DFT results

lawsonite (CaAl₂Si₂O₇(OH)₂·H₂O) (Cmcm) / r2SCAN meta-GGA / ΔE(VB1–VB2): 0.00 eV